Simulation summary

When Bi at the bcc Mo Σ3(110) twist grain boundary (1 solute atom per 0.84 nm²) is calculated with RPBE (remark: the same calculation in r2SCAN missed its lab check), the energy change on moving the solute from a substitutional site in bulk Mo to the most stable segregation site is -0.31 eV. When Sc at the coincidence-site interface joining Mo(110) to TiN(001) (solute coverage 1 atom per 0.84 nm², 12:10 coincidence cell, 26.2° rotation, TiN strained -1.9% and -4.1%) is calculated with RPBE (remark: not checked against measurements; an idealized interface, with no sites tried inside the TiN), the energy change on moving the solute from a substitutional site in bulk Mo to the most stable segregation site is -0.79 eV.